| Compound | Space group | Case | Method | Remark | Energy of the lowest plasmon for the best-conducting or the mean polarisation [eV] |
|---|---|---|---|---|---|
| Ge1 Ta1 | P213 | - | r²SCAN, for the best-conducting or the mean polarisation | above a zero of ε1 at 0.99 eV that is too damped to count | 20.09 |
| C15 CaNi2 | - | - | r²SCAN, for the best-conducting or the mean polarisation | above a zero of ε1 at 0.73 eV that is too damped to count | 9.24 |
| Al1 Cu2 Mn1 Se4 | I-4 | - | r²SCAN, for the best-conducting or the mean polarisation | - | 1.27 |
| Si1 W2 | I4/mcm | - | r²SCAN, for the best-conducting or the mean polarisation | above a zero of ε1 at 1.88 eV that is too damped to count | 23.31 |
| Hf2 N4 Zr3 | P-3m1 | - | r²SCAN, for the best-conducting or the mean polarisation | above a zero of ε1 at 3.23 eV that is too damped to count | 16.28 |
| Pb3 Sn1 | P-4m2 | - | r²SCAN+rVV10, for the best-conducting or the mean polarisation | above a zero of ε1 at 0.65 eV that is too damped to count | 12.09 |
| Fe1 Pd8 | I4/mmm | - | r²SCAN, for the best-conducting or the mean polarisation | - | 7.78 |
| ThCr2Si2-type BaNi2As2 | - | - | r²SCAN+rVV10, for the best-conducting or the mean polarisation | above a zero of ε1 at 1.68 eV that is too damped to count | 12.93 |
| Pd1 Sm1 Sn1 | Pnma | - | r²SCAN, for the best-conducting or the mean polarisation | above a zero of ε1 at 1.19 eV that is too damped to count | 13.48 |
| Bi2 Te1 Y3 | Immm | wavelength: 1550, thickness: 10 | r²SCAN, for the best-conducting or the mean polarisation | - | 1.02 |
| Ir2 Ni1 Si2 Y1 | Imma | - | r²SCAN, for the best-conducting or the mean polarisation | above a zero of ε1 at 0.42 eV that is too damped to count | 19.64 |
| La2 N1 | R-3m | - | r²SCAN, for the best-conducting or the mean polarisation | above a zero of ε1 at 2.61 eV that is too damped to count | 11.17 |
| Er2 Se1 Te1 | R-3m | - | r²SCAN+rVV10, for the best-conducting or the mean polarisation | above a zero of ε1 at 2.50 eV that is too damped to count | 16.83 |
| TaVC | P3m1 | - | r²SCAN+rVV10, for the best-conducting or the mean polarisation | above a zero of ε1 at 0.35 eV that is too damped to count | 11.88 |
| C4 Hf1 Ti5 | C2/m | - | r²SCAN, for the best-conducting or the mean polarisation | above a zero of ε1 at 0.95 eV that is too damped to count | 21.11 |
| Al1 Co3 Si5 | C2/c | - | r²SCAN, for the best-conducting or the mean polarisation | above a zero of ε1 at 2.12 eV that is too damped to count | 21.30 |